DFT results

With r2SCAN, we obtain for β-MoGe2 (space group I4/mmm) a sum of the elastic compliance constants s11 and s12 at 0 K of 2.53 1/TPa, an elastic compliance constant s13 at T = 0 K of -0.58 1/TPa and an elastic compliance constant s33 at T = 0 K of 3.04 1/TPa.
Calculations on wurtzite GaN (space group P63mc) with r2SCAN yield a sum of the elastic compliance constants s11 and s12 at 0 K of 2.26 1/TPa, an elastic compliance constant s13 at T = 0 K of -0.52 1/TPa and an elastic compliance constant s33 at T = 0 K of 2.79 1/TPa.
With r2SCAN, we obtain for Ru2B3 (space group P63/mmc) a sum of the elastic compliance constants s11 and s12 at 0 K of 1.63 1/TPa, an elastic compliance constant s13 at T = 0 K of -0.32 1/TPa and an elastic compliance constant s33 at T = 0 K of 1.36 1/TPa.
Calculations on Ti3O (space group P-31c) with r2SCAN yield a sum of the elastic compliance constants s11 and s12 at 0 K of 2.95 1/TPa, an elastic compliance constant s13 at T = 0 K of -0.80 1/TPa and an elastic compliance constant s33 at T = 0 K of 3.46 1/TPa.
With r2SCAN, we obtain for Gd2ZrO5 (space group Cmcm) an elastic compliance constant s11 at T = 0 K of 6.76 1/TPa, an elastic compliance constant s22 at T = 0 K of 5.56 1/TPa, an elastic compliance constant s33 at T = 0 K of 5.02 1/TPa, an elastic compliance constant s12 at T = 0 K of -2.59 1/TPa, an elastic compliance constant s13 at T = 0 K of -1.40 1/TPa and an elastic compliance constant s23 at T = 0 K of -1.16 1/TPa.
Calculations on MoRu7 (space group P-6m2) with r2SCAN yield a sum of the elastic compliance constants s11 and s12 at 0 K of 1.50 1/TPa, an elastic compliance constant s13 at T = 0 K of -0.42 1/TPa and an elastic compliance constant s33 at T = 0 K of 1.78 1/TPa.
With r2SCAN, we obtain for MgPt5As (space group P4/mmm) a sum of the elastic compliance constants s11 and s12 at 0 K of 3.39 1/TPa, an elastic compliance constant s13 at T = 0 K of -1.83 1/TPa and an elastic compliance constant s33 at T = 0 K of 5.58 1/TPa.
Calculations on wurtzite magnesium telluride with r²SCAN+rVV10 yield a sum of the elastic compliance constants s11 and s12 at 0 K of 15.2 1/TPa, an elastic compliance constant s13 at T = 0 K of -6.40 1/TPa and an elastic compliance constant s33 at T = 0 K of 21.5 1/TPa.